LuPdGa (P-62m) | r2SCAN | bulk modulus 111 GPa
Mg2AlB2 (P-6m2) | r2SCAN | bulk modulus 93 GPa
TiVB3 (Cmcm) | r2SCAN | bulk modulus 272 GPa
hcp Re (P63/mmc), no spin | r2SCAN | bulk modulus 388 GPa; vs experiment: Re (P63/mmc): bulk modulus = 360 GPa (298 K)
BC5 (P3m1) | PBE | bulk modulus 376 GPa; vs experiment: BC5 (cubic, diamond-like): bulk modulus = 335 GPa
CuGaBr4 (P-42c) | r2SCAN | bulk modulus 13 GPa
K2HgIBr3 (P2_1) | r2SCAN+rVV10 | bulk modulus 12 GPa
AuMo2S4Cl (Pmm2) | r2SCAN+rVV10 | bulk modulus 40 GPa
ScAuSi (P-6m2) | r2SCAN+rVV10 | bulk modulus 129 GPa
Pd2CuCd (Fm-3m) | r2SCAN | bulk modulus 147 GPa
ErNi2B2 (C2/c), no spin | PBE | bulk modulus 166 GPa
Lu2WO6 (Fddd) | r2SCAN | bulk modulus 161 GPa
Heusler Ni2TaGa | r2SCAN | bulk modulus 214 GPa
V2CoB2 (P4/mbm) | r2SCAN | bulk modulus 272 GPa
Sc2GeF8 (Pm) | r2SCAN+rVV10 | bulk modulus 63 GPa
Sc3MgN (Pm-3m) | PBE | bulk modulus 91 GPa